Calculated properties

the aqueous cleavage of the Ge-O bond of GeF3-OSiH3 (a cluster model of SiGe's oxide) by HF with H3O⁺, 3 further explicit waters, etchant at 1 mol/L, its parts already together, associative path
functional: B3LYP-D4/C-PCM
remark: this method missed its lab check; rough, as its top isn't a saddle
Gibbs energy rise at 25 °C (between the two points that set ωB97M-V's barrier): 33.5 kJ/mol

aqueous-phase oxidative attack of H2SO5 on the Ge–Ge bond of a GeH2(GeH3)-GeH3 cluster representing germanium, concerted oxidation pathway, 3 extra explicit waters, 1 mol L⁻¹ pre-associated etchant
functional: B3LYP-D4/C-PCM
remark: this method missed its lab check; B3LYP-D4 and ωB97M-V disagree, so the saddle may be misplaced; ωB97M-V's barriers for Ge and SiGe are far above those from measured etch rates
Gibbs energy rise at 25 °C (between the two points that set ωB97M-V's barrier): 112.7 kJ/mol

H2O2-mediated Ge–O bond scission in the GeO2 model cluster GeCl(OH)2-OGeH3 in water without cleavage of the etchant's O–O bond, 3 extra explicit H2O, [etchant] = 1 M, associative pathway
functional: B3LYP-D4/C-PCM
remark: this method missed its lab check
Gibbs energy rise at 25 °C (between the two points that set ωB97M-V's barrier): 46.0 kJ/mol

Ge–O bond cleavage in Ge(OH)3-OGe(OH)3 (a cluster model of GeO2) by H2PO4⁻ in aqueous solution, 3 extra explicit H2O, [etchant] = 1 M, associative pathway
functional: B3LYP-D4/C-PCM
remark: this method missed its lab check
Gibbs energy rise at 25 °C (between the two points that set ωB97M-V's barrier): 38.0 kJ/mol

aqueous cleavage of the Si-O bond of C8H24O4Si4 (SMILES C[Si]1(C)O[Si](C)(C)O[Si:1](C)(C)[O:2][Si](C)(C)O1, between its mapped atoms) by OH⁻, 3 extra explicit H2O, [etchant] = 1 M, associative pathway
functional: B3LYP-D4/C-PCM
remark: this method missed its lab check
Gibbs energy rise at 25 °C (between the two points that set ωB97M-V's barrier): 100.1 kJ/mol

HO2⁻ oxidation of the germanium–hydrogen bond of Ge(OH)3-H in aqueous medium, multistep oxidation in 1 M etchant with 3 extra explicit solvent waters
functional: B3LYP-D4/C-PCM
remark: this method missed its lab check; ωB97M-V's barriers for Ge and SiGe are far above those from measured etch rates
Gibbs energy rise at 25 °C (between the two points that set ωB97M-V's barrier): 75.1 kJ/mol

Zn-O bond cleavage in Zn(OH)(H2O)2-OIn(OH)2(H2O) (a cluster model for In, Ga, Zn or Sn oxides such as IGZO or ITO) by aqueous HF, 3 additional explicit water molecules, 1 M etchant, pathway in which the metal first binds the incoming group
functional: B3LYP-D4/C-PCM
remark: this method missed its lab check; the metal has fewer neighbors than in many solids, so may react far more easily than its film; the metal may hold too few waters; ωB97M-V's barriers on metals are below measured ones; forms with a further bridge, which can be much lower, were left out
Gibbs energy rise at 25 °C (between the two points that set ωB97M-V's barrier): 31.6 kJ/mol

phosphorus–oxygen bond rupture in a cluster model of P2O5–SiO2 glass, PO(OH)2-OSi(OH)3, on reaction with H3PO4 in aqueous media, 1 M etchant, +3 explicit H2O, direct reaction, no adduct formed
functional: B3LYP-D4/C-PCM
remark: this method missed its lab check
Gibbs energy rise at 25 °C (between the two points that set ωB97M-V's barrier): 144.6 kJ/mol

the aqueous cleavage of the Y-O bond of YF2(H2O)-OY(OH)2(H2O) (a cluster model of Y2O3) by HF with H3O⁺, 3 further explicit waters, etchant at 1 mol/L, its parts already together, a path on which the metal first binds the new group
functional: B3LYP-D4/C-PCM
remark: this method missed its lab check; the metal has fewer neighbors than in many solids, so may react far more easily than its film; the metal may hold too few waters; ωB97M-V's barriers on metals are below measured ones; forms with a further bridge, which can be much lower, were left out
Gibbs energy rise at 25 °C (between the two points that set ωB97M-V's barrier): 36.0 kJ/mol

Ge-Ge bond oxidation by HO2⁻ in water (Ge cluster model GeHF2-GeH3), multistep oxidation in 1 M etchant with 3 extra explicit solvent waters
functional: B3LYP-D4/C-PCM
remark: this method missed its lab check; ωB97M-V's barriers for Ge and SiGe are far above those from measured etch rates
Gibbs energy rise at 25 °C (between the two points that set ωB97M-V's barrier): 77.4 kJ/mol

aqueous-phase reaction of HF with SiH2(SiH3)-SiH3 (Si cluster model) that breaks the Si-Si bond, no further explicit waters, etchant at 1 mol/L, direct path with no adduct
functional: B3LYP-D4/C-PCM
remark: this method missed its lab check
Gibbs energy rise at 25 °C (between the two points that set ωB97M-V's barrier): 183.3 kJ/mol

aqueous-phase oxidation of SiH2(OH)-GeH3 (a cluster representing SiGe) at the Si-Ge bond by the HO2⁻ ion, multistep oxidation in 1 M etchant with 3 extra explicit solvent waters
functional: B3LYP-D4/C-PCM
remark: this method missed its lab check; ωB97M-V's barriers for Ge and SiGe are far above those from measured etch rates
Gibbs energy rise at 25 °C (between the two points that set ωB97M-V's barrier): 44.3 kJ/mol

Ge–Sn bond cleavage in GeF3-SnH3 (a cluster model of GeSn) by OH⁻ in aqueous solution, 3 extra explicit H2O, [etchant] = 1 M, associative pathway
functional: B3LYP-D4/C-PCM
remark: this method missed its lab check
Gibbs energy rise at 25 °C (between the two points that set ωB97M-V's barrier): 124.8 kJ/mol

Si-C bond-breaking step in wet etching of low-k OSG (modeled by the Si(OH)3-CH3 cluster) by HF plus H3O⁺ in water, 1 M pre-complexed etchant, +3 explicit H2O, associative route
functional: B3LYP-D4/C-PCM
remark: this method missed its lab check
Gibbs energy rise at 25 °C (between the two points that set ωB97M-V's barrier): 172.6 kJ/mol

aqueous cleavage of the Si-N bond of Si(OSi(OH)3)(OH)2-NHSiH3 (a cluster model of nitride with silica on it) by HF2⁻, 3 extra explicit H2O, [etchant] = 1 M, associative pathway
functional: B3LYP-D4/C-PCM
remark: this method missed its lab check; ωB97M-V's Si-N barriers are far below those from measured etch rates
Gibbs energy rise at 25 °C (between the two points that set ωB97M-V's barrier): 45.8 kJ/mol

the aqueous cleavage of the Ge-O bond of Ge(OH)2F-OGe(OH)3 (a cluster model of GeO2) by H2O2 (keeping its O-O bond), 3 further explicit waters, etchant at 1 mol/L, associative path
functional: B3LYP-D4/C-PCM
remark: this method missed its lab check
Gibbs energy rise at 25 °C (between the two points that set ωB97M-V's barrier): 27.1 kJ/mol

Si–Si bond-breaking reaction in H2O solution between the HF2⁻ anion and an edge SiF2-Si unit of the H-saturated Si10 cage representing a silicon (100) facet, 3 extra explicit H2O, [etchant] = 1 M, associative pathway
functional: B3LYP-D4/C-PCM
remark: this method missed its lab check; rough, as its top isn't a saddle
Gibbs energy rise at 25 °C (between the two points that set ωB97M-V's barrier): 58.9 kJ/mol

aqueous oxidation of the Si-Si bond of SiH2-SiH2 in the ring SiH2(SiH2)4 (a cluster model of amorphous silicon) by HO2⁻, multistep oxidation in 1 M etchant with 3 extra explicit solvent waters
functional: B3LYP-D4/C-PCM
remark: this method missed its lab check
Gibbs energy rise at 25 °C (between the two points that set ωB97M-V's barrier): 55.5 kJ/mol

Sn–O bond cleavage in Sn(OH)3-OSn(OH)3 (a cluster model of SnO2) by HF in aqueous solution, 1 further explicit water, etchant at 1 mol/L, a path on which the metal first binds the new group
functional: B3LYP-D4/C-PCM
remark: this method missed its lab check; the metal has fewer neighbors than in many solids, so may react far more easily than its film; the metal may hold too few waters; ωB97M-V's barriers on metals are below measured ones; forms with a further bridge, which can be much lower, were left out
Gibbs energy rise at 25 °C (between the two points that set ωB97M-V's barrier): 48.3 kJ/mol

the aqueous cleavage of the Si-C bond of SiF-CH2 at a corner of the cage Si4(CH2)6, whose other corners bear H (a cluster model of SiC) by HF2⁻, 3 further explicit waters, etchant at 1 mol/L, associative path
functional: B3LYP-D4/C-PCM
remark: this method missed its lab check
Gibbs energy rise at 25 °C (between the two points that set ωB97M-V's barrier): 185.8 kJ/mol

Zn-O bond cleavage in Zn(OH)(H2O)2-OZn(OH)(H2O)2 (a cluster model for In, Ga, Zn or Sn oxides such as IGZO or ITO) by aqueous H3PO4, 3 additional explicit water molecules, 1 M etchant, pathway in which the metal first binds the incoming group
functional: B3LYP-D4/C-PCM
remark: this method missed its lab check; the metal has fewer neighbors than in many solids, so may react far more easily than its film; the metal may hold too few waters; ωB97M-V's barriers on metals are below measured ones; forms with a further bridge, which can be much lower, were left out
Gibbs energy rise at 25 °C (between the two points that set ωB97M-V's barrier): 19.1 kJ/mol

attack by water, facilitated by aqueous H2PO4⁻, that cleaves the Si–N linkage of a SiF3-NHSiH3 cluster representing silicon nitride, 3 extra explicit H2O, [etchant] = 1 M, associative pathway
functional: B3LYP-D4/C-PCM
remark: this method missed its lab check; ωB97M-V's Si-N barriers are far below those from measured etch rates
Gibbs energy rise at 25 °C (between the two points that set ωB97M-V's barrier): 45.8 kJ/mol

aqueous cleavage of the Si-Cl bond of Si(OSiH3)(OH)2-Cl (a cluster model of SiO2 with leftover Cl) by HF, 3 extra explicit H2O, [etchant] = 1 M, associative pathway
functional: B3LYP-D4/C-PCM
remark: this method missed its lab check
Gibbs energy rise at 25 °C (between the two points that set ωB97M-V's barrier): 48.8 kJ/mol

the aqueous cleavage of the Si-N bond of Si(NH2)F2-N(SiH3)2 (a cluster model of silicon nitride) by HF2⁻, 3 further explicit waters, etchant at 1 mol/L, associative path
functional: B3LYP-D4/C-PCM
remark: this method missed its lab check; probably overstates the barrier, as another protonated group would leave first; ωB97M-V's Si-N barriers are far below those from measured etch rates
Gibbs energy rise at 25 °C (between the two points that set ωB97M-V's barrier): 50.2 kJ/mol

Si–Ge bond cleavage in SiH2(GeH3)-GeH3 (a cluster model of SiGe) by H3PO4 in aqueous solution, 1 M etchant, +3 explicit H2O, direct reaction, no adduct formed
functional: B3LYP-D4/C-PCM
remark: this method missed its lab check; ωB97M-V's barriers for Ge and SiGe are far above those from measured etch rates
Gibbs energy rise at 25 °C (between the two points that set ωB97M-V's barrier): 124.6 kJ/mol

aqueous-phase reaction of H3PO4 with Si(SiH3)F2-SiH3 (Si cluster model) that breaks the Si-Si bond, 3 extra explicit H2O, [etchant] = 1 M, associative pathway
functional: B3LYP-D4/C-PCM
remark: this method missed its lab check
Gibbs energy rise at 25 °C (between the two points that set ωB97M-V's barrier): 106.1 kJ/mol

Ge(GeH3)2(SiH3)-H + H2O2 reaction (aqueous Ge-H oxidation, cluster model of SiGe), etchant conc. 1 M, single-step oxidation, 3 added explicit H₂O
functional: B3LYP-D4/C-PCM
remark: this method missed its lab check; B3LYP-D4 and ωB97M-V disagree, so the saddle may be misplaced; ωB97M-V's barriers for Ge and SiGe are far above those from measured etch rates
Gibbs energy rise at 25 °C (between the two points that set ωB97M-V's barrier): 112.6 kJ/mol

the aqueous cleavage of the Si-Si bond of Si(SiH3)(CH3)(OH)-SiH3 (a cluster model of silicon with carbon) by HF2⁻, 3 further explicit waters, etchant at 1 mol/L, associative path
functional: B3LYP-D4/C-PCM
remark: this method missed its lab check
Gibbs energy rise at 25 °C (between the two points that set ωB97M-V's barrier): 91.1 kJ/mol

In-O bond breaking by F⁻(aq) in In2O3 modeled as an In(OH)F(H2O)-OIn(OH)2(H2O) cluster, 3 additional explicit water molecules, 1 M etchant, pathway in which the metal first binds the incoming group
functional: B3LYP-D4/C-PCM
remark: this method missed its lab check; rough, as its top isn't a saddle; the metal has fewer neighbors than in many solids, so may react far more easily than its film; the metal may hold too few waters; ωB97M-V's barriers on metals are below measured ones; forms with a further bridge, which can be much lower, were left out
Gibbs energy rise at 25 °C (between the two points that set ωB97M-V's barrier): 27.9 kJ/mol

the aqueous cleavage of the P-F bond of [PH(O)2-F]⁻ by OH⁻, 3 further explicit waters, etchant at 1 mol/L, direct path with no adduct
functional: B3LYP-D4/C-PCM
remark: this method missed its lab check; continuum solvation is poor at so high a charge
Gibbs energy rise at 25 °C (between the two points that set ωB97M-V's barrier): 84.0 kJ/mol

aqueous cleavage of the Ge-Si bond of Ge(OSiH3)2(SiH3)-SiH3 (a cluster model of SiGe under its native oxide) by F⁻, 3 extra explicit H2O, [etchant] = 1 M, associative pathway
functional: B3LYP-D4/C-PCM
remark: this method missed its lab check; B3LYP-D4 and ωB97M-V disagree, so the saddle may be misplaced; ωB97M-V's barriers for Ge and SiGe are far above those from measured etch rates
Gibbs energy rise at 25 °C (between the two points that set ωB97M-V's barrier): 164.3 kJ/mol

the aqueous cleavage of the Ge-H bond of GeH(GeH3)2-H (a cluster model of germanium) by water (helped by ethylenediamine), 3 further explicit waters, etchant at 1 mol/L, associative path
functional: B3LYP-D4/C-PCM
remark: this method missed its lab check; rough, as its top isn't a saddle; ωB97M-V's barriers for Ge and SiGe are far above those from measured etch rates
Gibbs energy rise at 25 °C (between the two points that set ωB97M-V's barrier): 168.1 kJ/mol